*BH3 → *BH2 + *H on Ir(111) predosed with chlorine to 7.8 atoms nm⁻², surface cell area 1.03 nm²; harmonic transition-state theory on RPBE//rev-vdW-DF2 (remark: the layer rearranges into a higher form than its reference, and a lower one may exist; the search may have missed a lower arrangement of the layer; the saddle is mainly another motion than the bond's breaking; further bonds break past the saddle); log10 of the rate constant of the forward reaction in s⁻¹ at 200 °C 10.7; log10 of the rate constant of the forward reaction in s⁻¹ at 300 °C 11.2; log10 of the rate constant of the forward reaction in s⁻¹ at 400 °C 11.5
dissociation of adsorbed Si3H8 into adsorbed SiH3SiH2SiH2 and H on Co/Si-terminated CoSi(100) with 8.5 preadsorbed Cl atoms per nm², surface cell area 1.17 nm²; harmonic transition-state theory on optB88-vdW//rev-vdW-DF2 (remark: the same calculation in rev-vdW-DF2 missed its lab check on clean surfaces' barriers; the surface itself rearranges; it may split as it lands; the layer rearranges into a higher form than its reference, and a lower one may exist); log10 of the rate constant of the forward reaction in s⁻¹ at 200 °C -1.4; log10 of the rate constant of the forward reaction in s⁻¹ at 300 °C 0.8; log10 of the rate constant of the forward reaction in s⁻¹ at 400 °C 2.4
Al(CH3)2Cl* dissociation to Al(CH3)2* and Cl* on the Al/Rh-terminated RhAl(110) surface at a preadsorbed PF3 coverage of 3.0 nm⁻², surface cell area 1.01 nm²; harmonic transition-state theory on rev-vdW-DF2 (remark: this method missed its lab check on clean surfaces' barriers; the saddle has no imaginary mode on a rigid slab; may be too fast, as any rise to the separated fragments isn't counted); log10 of the rate constant of the forward reaction in s⁻¹ at 200 °C 10.4; log10 of the rate constant of the forward reaction in s⁻¹ at 300 °C 10.8; log10 of the rate constant of the forward reaction in s⁻¹ at 400 °C 11.1; log10(s_r) at 300 °C, with s_r the reactive sticking coefficient without blocking by the layer 0.0
reaction Mo(CH2CHCH2)Cp(CO)* → Mo(CH2CHCH2)(CO)* + (Cp)* on Mo(111); harmonic transition-state theory on r²SCAN+rVV10//rev-vdW-DF2 (remark: the same calculation in rev-vdW-DF2 missed its lab check on barriers; an adsorbate's ring lies on the surface, and has nearly left its metal; DFT didn't follow the whole path); log10 of the rate constant of the forward reaction in s⁻¹ at 200 °C 9.1; log10 of the rate constant of the forward reaction in s⁻¹ at 300 °C 9.9; log10 of the rate constant of the forward reaction in s⁻¹ at 400 °C 10.5
the reaction Ru(EtCp)2* → Ru(EtCp)* + (EtCp)* on Ru(10-15); harmonic transition-state theory on rev-vdW-DF2 (remark: this method missed its lab check on barriers; an adsorbate's ring lies on the surface, and has nearly left its metal); log10 of the rate constant of the forward reaction in s⁻¹ at 200 °C 11.9; log10 of the rate constant of the forward reaction in s⁻¹ at 300 °C 12.0; log10 of the rate constant of the forward reaction in s⁻¹ at 400 °C 12.1; log10 of the reverse rate coefficient in s⁻¹ per surface site at 300 °C, for unit coverages of the reacting species -7.3
elementary step cyclo[C(CHCH2)CCCHCH]_ads → cyclo[C(CHCH)CCCHCH]_ads + H_ads at the Al-terminated NiAl(100) surface; harmonic transition-state theory on rev-vdW-DF2 (remark: this method missed its lab check on barriers); log10 of the rate constant of the forward reaction in s⁻¹ at 200 °C 6.9; log10 of the rate constant of the forward reaction in s⁻¹ at 300 °C 8.1; log10 of the rate constant of the forward reaction in s⁻¹ at 400 °C 8.9; log10 of the reverse rate coefficient in s⁻¹ per surface site at 300 °C, for unit coverages of the reacting species 5.0
reaction Zr(N(CH3)2)3(Cp)* + H* → Zr(N(CH3)2)3* + CpH* on Si-terminated ZrSi2(021) (axes c < a < b); harmonic transition-state theory on RPBE//rev-vdW-DF2 (remark: a much lower path may exist; only an estimate, as no saddle converged); log10 of the forward rate constant in s⁻¹ at 200 °C, per site at unit coverages -3.0; log10 of the forward rate constant in s⁻¹ at 300 °C, per site at unit coverages 0.1; log10 of the forward rate constant in s⁻¹ at 400 °C, per site at unit coverages 2.3; log10 of the reverse rate coefficient in s⁻¹ per surface site at 300 °C, for unit coverages of the reacting species 2.5
the reaction CH3F* → CH3* + F* on Al/Cu-terminated θ-CuAl2(101); harmonic transition-state theory on RPBE//rev-vdW-DF2; log10 of the rate constant of the forward reaction in s⁻¹ at 200 °C 7.8; log10 of the rate constant of the forward reaction in s⁻¹ at 300 °C 8.7; log10 of the rate constant of the forward reaction in s⁻¹ at 400 °C 9.2; log10 of the reverse rate coefficient in s⁻¹ per surface site at 300 °C, for unit coverages of the reacting species -9.0; common logarithm of the reaction probability per molecule striking the surface from the gas at 300 °C -6.2
the reaction Al(CH3)2(Cp)* → Al(CH3)(Cp)* + CH3* on Al/Co-terminated CoAl(110); harmonic transition-state theory on r²SCAN+rVV10//rev-vdW-DF2 (remark: the same calculation in rev-vdW-DF2 missed its lab check on barriers; an adsorbate's ring lies on the surface, and has nearly left its metal; no saddle, as the path falls straight to the products; the slab's lower magnetic state isn't used); log10 of the rate constant of the forward reaction in s⁻¹ at 200 °C 12.6; log10 of the rate constant of the forward reaction in s⁻¹ at 300 °C 12.8; log10 of the rate constant of the forward reaction in s⁻¹ at 400 °C 12.9; log10 of the reverse rate coefficient in s⁻¹ per surface site at 300 °C, for unit coverages of the reacting species -0.6
SiBrI3* → SiI3* + Br* on C49 TiSi2(021) (Si-terminated, a < c < b setting); harmonic transition-state theory on optB88-vdW//rev-vdW-DF2 (remark: the same calculation in rev-vdW-DF2 missed its lab check on barriers; a lower path, on which other bonds change too, may exist; further bonds break past the saddle); log10 of the rate constant of the forward reaction in s⁻¹ at 200 °C 7.8; log10 of the rate constant of the forward reaction in s⁻¹ at 300 °C 8.7; log10 of the rate constant of the forward reaction in s⁻¹ at 400 °C 9.3; common logarithm of the reaction probability per molecule striking the surface from the gas at 300 °C -2.8
AlI2* + CuCl* → AlClI2* + Cu* reaction on η2-phase CuAl(001) (Al/Cu-terminated, b < c < a); harmonic transition-state theory on optB88-vdW//rev-vdW-DF2 (remark: the same calculation in rev-vdW-DF2 missed its lab check on barriers); log10 of the forward rate constant in s⁻¹ at 200 °C, per site at unit coverages 8.5; log10 of the forward rate constant in s⁻¹ at 300 °C, per site at unit coverages 9.2; log10 of the forward rate constant in s⁻¹ at 400 °C, per site at unit coverages 9.7; log10 of the reverse rate coefficient in s⁻¹ per surface site at 300 °C, for unit coverages of the reacting species 9.9
decomposition of chemisorbed or physisorbed HfH(NH2)Cl to surface-bound HfH(NH2) and Cl on Hf/N-terminated HfN(100); harmonic transition-state theory on rev-vdW-DF2 (remark: this method missed its lab check on barriers); log10 of the rate constant of the forward reaction in s⁻¹ at 200 °C 4.7; log10 of the rate constant of the forward reaction in s⁻¹ at 300 °C 6.1; log10 of the rate constant of the forward reaction in s⁻¹ at 400 °C 7.1; log10 of the reverse rate coefficient in s⁻¹ per surface site at 300 °C, for unit coverages of the reacting species 9.1
SiF2N(CH3)2* → N(CH3)2* + SiF2* on the Si-terminated HfSi(210) surface (b < c < a); harmonic transition-state theory on optB88-vdW//rev-vdW-DF2 (remark: the same calculation in rev-vdW-DF2 missed its lab check on barriers); log10 of the rate constant of the forward reaction in s⁻¹ at 200 °C 6.8; log10 of the rate constant of the forward reaction in s⁻¹ at 300 °C 8.1; log10 of the rate constant of the forward reaction in s⁻¹ at 400 °C 9.0; log10 of the reverse rate coefficient in s⁻¹ per surface site at 300 °C, for unit coverages of the reacting species 11.6
RuF5* → RuF4* + F* on the Al-terminated RuAl(100) surface with 2.8 CH3CH(CH2)CH3/nm² preadsorbed, surface cell area 1.07 nm²; harmonic transition-state theory on rev-vdW-DF2 (remark: this method missed its lab check on clean surfaces' barriers; it may split as it lands; may be too fast, as any rise to the separated fragments isn't counted); log10 of the rate constant of the forward reaction in s⁻¹ at 200 °C 6.3; log10 of the rate constant of the forward reaction in s⁻¹ at 300 °C 7.6; log10 of the rate constant of the forward reaction in s⁻¹ at 400 °C 8.5
dissociation of adsorbed Al(C2H5)Cl into Al(C2H5)* and Cl* on Al-terminated ZrAl3(110) (D0₂₃ structure); harmonic transition-state theory on rev-vdW-DF2 (remark: this method missed its lab check on barriers); log10 of the rate constant of the forward reaction in s⁻¹ at 200 °C 11.4; log10 of the rate constant of the forward reaction in s⁻¹ at 300 °C 11.6; log10 of the rate constant of the forward reaction in s⁻¹ at 400 °C 11.8; log10 of the reverse rate coefficient in s⁻¹ per surface site at 300 °C, for unit coverages of the reacting species 11.2
the reaction HF* → F* + H* on Si-terminated PtSi(011) (axes b < a < c) precovered with 5.7 F per nm², 1.58 nm² cell; harmonic transition-state theory on RPBE//rev-vdW-DF2 (remark: the surface itself rearranges; the layer rearranges into a lower form than its reference; counts from the reactant's rearranged layer; the top may be too high, as its layer is in a higher form than the reactant's); log10 of the rate constant of the forward reaction in s⁻¹ at 200 °C -0.7; log10 of the rate constant of the forward reaction in s⁻¹ at 300 °C 1.5; log10 of the rate constant of the forward reaction in s⁻¹ at 400 °C 3.0
the reaction RhCl(CO)2* → RhCl(CO)* + CO* on Rh(111) precovered with 15.9 Zn per nm², 1.01 nm² cell; harmonic transition-state theory on optB88-vdW//rev-vdW-DF2 (remark: the same calculation in rev-vdW-DF2 missed its lab check on clean surfaces' barriers; it may split as it lands; may be too fast, as any rise to the separated fragments isn't counted); log10 of the rate constant of the forward reaction in s⁻¹ at 200 °C 2.7; log10 of the rate constant of the forward reaction in s⁻¹ at 300 °C 4.4; log10 of the rate constant of the forward reaction in s⁻¹ at 400 °C 5.6
reaction Sc(N(CH3)2)3* → Sc(CH3NCH2)(N(CH3)2)2* + H* on Al/Sc-terminated Al3Sc(111) precovered with 15.3 Al per nm², surface cell area 2.03 nm²; harmonic transition-state theory on optB88-vdW//rev-vdW-DF2 (remark: the same calculation in rev-vdW-DF2 missed its lab check on clean surfaces' barriers; the surface itself rearranges; an adsorbed state may be short-lived; the barrier may be far too high, as the path may not begin at the reactant's lowest pose; only an estimate, as no saddle converged; may be too fast, as any rise to the separated fragments isn't counted); log10 of the rate constant of the forward reaction in s⁻¹ at 200 °C 0.4; log10 of the rate constant of the forward reaction in s⁻¹ at 300 °C 2.5; log10 of the rate constant of the forward reaction in s⁻¹ at 400 °C 4.1
the reaction Mo(OH)Cl4* → MoCl4* + OH* on Si-terminated Mo5Si3(110); harmonic transition-state theory on r²SCAN+rVV10//rev-vdW-DF2 (remark: the same calculation in rev-vdW-DF2 missed its lab check on barriers); log10 of the rate constant of the forward reaction in s⁻¹ at 200 °C 10.2; log10 of the rate constant of the forward reaction in s⁻¹ at 300 °C 10.8; log10 of the rate constant of the forward reaction in s⁻¹ at 400 °C 11.2
reaction SiH2I2* → SiH2I* + I* on Ni/Si-terminated NiSi(111) precovered with 5.2 I per nm², surface cell area 1.16 nm²; harmonic transition-state theory on RPBE//rev-vdW-DF2 (remark: it may split as it lands; the surface itself rearranges; the reactant is unbound in this method, so this means little); log10 of the rate constant of the forward reaction in s⁻¹ at 200 °C -13.0; log10 of the rate constant of the forward reaction in s⁻¹ at 300 °C -8.6; log10 of the rate constant of the forward reaction in s⁻¹ at 400 °C -5.5
H loss from SiH4* to give SiH3* and H* on the Si-terminated (112) facet of tetragonal-phase MoSi2 already carrying 8.1 Cl adatoms per nm², surface cell area 1.24 nm²; harmonic transition-state theory on optB88-vdW//rev-vdW-DF2 (remark: the same calculation in rev-vdW-DF2 missed its lab check on clean surfaces' barriers; the surface itself rearranges; the layer has a lower arrangement that the search missed; the layer rearranges into a higher form than its reference, and a lower one may exist; may include a further rebuilding of the surface; a lower path, on which other bonds change too, may exist); log10 of the rate constant of the forward reaction in s⁻¹ at 200 °C -3.8; log10 of the rate constant of the forward reaction in s⁻¹ at 300 °C -1.2; log10 of the rate constant of the forward reaction in s⁻¹ at 400 °C 0.6
the reaction WO(C2H5)F3* → WO(C2H4)F3* + H* on W(110); harmonic transition-state theory on r²SCAN+rVV10//rev-vdW-DF2 (remark: the same calculation in rev-vdW-DF2 missed its lab check on barriers); log10 of the rate constant of the forward reaction in s⁻¹ at 200 °C 5.6; log10 of the rate constant of the forward reaction in s⁻¹ at 300 °C 6.9; log10 of the rate constant of the forward reaction in s⁻¹ at 400 °C 7.8; log10 of the reverse rate coefficient in s⁻¹ per surface site at 300 °C, for unit coverages of the reacting species -2.4
loss of one O atom from adsorbed CH3O to the surface, forming CH3* and O*, on Al-terminated Ni2Al3(10-11); harmonic transition-state theory on r²SCAN+rVV10//rev-vdW-DF2 (remark: the same calculation in rev-vdW-DF2 missed its lab check on barriers); log10 of the rate constant of the forward reaction in s⁻¹ at 200 °C -2.8; log10 of the rate constant of the forward reaction in s⁻¹ at 300 °C 0.1; log10 of the rate constant of the forward reaction in s⁻¹ at 400 °C 2.2; log10 of the reverse rate coefficient in s⁻¹ per surface site at 300 °C, for unit coverages of the reacting species -15.6
reaction Ti(N(CH3)2)2Cl2* + H* → Ti(N(CH3)2)2Cl* + HCl* on Si/Ti-terminated Ti5Si3(0001); harmonic transition-state theory on RPBE//rev-vdW-DF2 (remark: the program warned about an electronic state; the path's real top is probably higher; probably too high; only an estimate, as no saddle converged); log10 of the forward rate constant in s⁻¹ at 200 °C, per site at unit coverages -12.0; log10 of the forward rate constant in s⁻¹ at 300 °C, per site at unit coverages -7.1; log10 of the forward rate constant in s⁻¹ at 400 °C, per site at unit coverages -3.6; log10 of the reverse rate coefficient in s⁻¹ per surface site at 300 °C, for unit coverages of the reacting species 9.0
the reaction Ni(CO)4* → Ni(CO)3* + CO* on Ni-terminated δ-Ni2Si(100) (axes b < a < c) precovered with 22.9 Ni per nm², 1.05 nm² cell; harmonic transition-state theory on r²SCAN+rVV10//rev-vdW-DF2 (remark: the same calculation in rev-vdW-DF2 missed its lab check on clean surfaces' barriers; may include the slab's own magnetism; it may split as it lands; may be too fast, as any rise to the separated fragments isn't counted); log10 of the rate constant of the forward reaction in s⁻¹ at 200 °C 12.6; log10 of the rate constant of the forward reaction in s⁻¹ at 300 °C 12.6; log10 of the rate constant of the forward reaction in s⁻¹ at 400 °C 12.6
reaction W((CH3)3CN)2(N(CH3)2)2* → W((CH3)3CN)(N(CH3)2)2* + (CH3)3CN* on Si-terminated tetragonal WSi2(112); harmonic transition-state theory on r²SCAN+rVV10//rev-vdW-DF2 (remark: the same calculation in rev-vdW-DF2 missed its lab check on barriers); log10 of the rate constant of the forward reaction in s⁻¹ at 200 °C -11.6; log10 of the rate constant of the forward reaction in s⁻¹ at 300 °C -7.4; log10 of the rate constant of the forward reaction in s⁻¹ at 400 °C -4.4; log10 of the reverse rate coefficient in s⁻¹ per surface site at 300 °C, for unit coverages of the reacting species -18.3; common logarithm of the reaction probability per molecule striking the surface from the gas at 300 °C -0.3
NiCl2* → NiCl* + Cl* on Ni(111); harmonic transition-state theory on r²SCAN+rVV10//rev-vdW-DF2 (remark: the same calculation in rev-vdW-DF2 missed its lab check on barriers); log10 of the rate constant of the forward reaction in s⁻¹ at 200 °C 9.8; log10 of the rate constant of the forward reaction in s⁻¹ at 300 °C 10.3; log10 of the rate constant of the forward reaction in s⁻¹ at 400 °C 10.6; log10 of the reverse rate coefficient in s⁻¹ per surface site at 300 °C, for unit coverages of the reacting species 11.1; common logarithm of the reaction probability per molecule striking the surface from the gas at 300 °C 0.0
reaction RhCl(CO)2* + H* → Rh(CO)2* + HCl* on Si-terminated MnP-type RhSi(011) (axes b < a < c) precovered with 12.6 H per nm², surface cell area 1.58 nm²; harmonic transition-state theory on optB88-vdW//rev-vdW-DF2 (remark: the same calculation in rev-vdW-DF2 missed its lab check on clean surfaces' barriers; the layer rearranges into a higher form than its reference, and a lower one may exist; it may split as it lands; may be too fast, as any rise to the separated fragments isn't counted); log10 of the forward rate constant in s⁻¹ at 200 °C, per site at unit coverages 0.3; log10 of the forward rate constant in s⁻¹ at 300 °C, per site at unit coverages 2.6; log10 of the forward rate constant in s⁻¹ at 400 °C, per site at unit coverages 4.2
reaction CoCp(CO)2* → CoCp(CO)* + CO* on Si-terminated CoSi2(111) precovered with 6.1 Co per nm², surface cell area 1.49 nm²; harmonic transition-state theory on RPBE//rev-vdW-DF2 (remark: an adsorbed state may be short-lived; it may split as it lands; may be too fast, as any rise to the separated fragments isn't counted); log10 of the rate constant of the forward reaction in s⁻¹ at 200 °C 12.1; log10 of the rate constant of the forward reaction in s⁻¹ at 300 °C 12.3; log10 of the rate constant of the forward reaction in s⁻¹ at 400 °C 12.4